DFT results

trigonal Pd-Al compound Pd7Al12 (P3m1) / MS2 / magnetic moment: 0.00 μB/atom